First-principles data

HSE06 hybrid DFT run on BiK3Pm2Se6 (#12) (remark: 4f levels left out) finished: theoretical bandgap = 3.15 eV
r2SCAN+rVV10 run on La3Sb3Sr (#198) finished: theoretical bandgap = 0.00 eV
HSE06 hybrid DFT run on CrInMgO4 (#91) finished: theoretical bandgap = 4.13 eV
HSE06 hybrid DFT run on K2PuSe3 (#12) finished: theoretical bandgap = 1.31 eV
HSE06 hybrid DFT run on Al2Se4Sn (#66) finished: theoretical bandgap = 2.34 eV
HSE06 hybrid DFT run on CeCl6CuNa (#15) finished: theoretical bandgap = 1.27 eV
r2SCAN+U run on Na2NiGaO4 (P2/m) finished: theoretical bandgap = 0.38 eV
r2SCAN meta-GGA run on BaMg6Au4 (P-6m2) finished: theoretical bandgap = 0.00 eV
r2SCAN meta-GGA run on CeK2O12W3 (#166) finished: theoretical bandgap = 2.18 eV
HSE06 hybrid DFT run on CuFeSe4 (#10) finished: theoretical bandgap = 0.00 eV
HSE06 hybrid DFT run on AsOScSr (#26) finished: theoretical bandgap = 2.20 eV
HSE06 hybrid DFT run on CaGaGe3 (P21/m) finished: theoretical bandgap = 0.00 eV
HSE06 hybrid DFT run on Br2Cs2F4Rh (#139) finished: theoretical bandgap = 1.71 eV
HSE06 hybrid DFT run on NiSe2Te (#4) finished: theoretical bandgap = 1.34 eV
r2SCAN meta-GGA run on Ga5Mg (#12) finished: theoretical bandgap = 0.00 eV
HSE06 hybrid DFT run on pyrochlore bismuth ruthenate finished: theoretical bandgap = 0.77 eV
HSE06 hybrid DFT run on Rb2NaGaO3 (C2/m) finished: theoretical bandgap = 4.26 eV
HSE06 hybrid DFT run on Na2SiO2(OH)2·5H2O (#4) finished: theoretical bandgap = 6.64 eV
HSE06 hybrid DFT run on B2CsH8Rb (#164) finished: theoretical bandgap = 7.47 eV
HSE06 hybrid DFT run on FrCuCl2 (Cmcm) finished: theoretical bandgap = 3.59 eV
HSE06 hybrid DFT run on F5KSn (#15) finished: theoretical bandgap = 7.21 eV
HSE06 hybrid DFT run on SeSiU (#139) finished: theoretical bandgap = 0.00 eV
GW (G0W0 from r2SCAN) run on SrAl2Sb2O7 (R32) finished: theoretical bandgap = 5.64 eV
HSE06 hybrid DFT run on CuSbF7 (Imma) finished: theoretical bandgap = 4.88 eV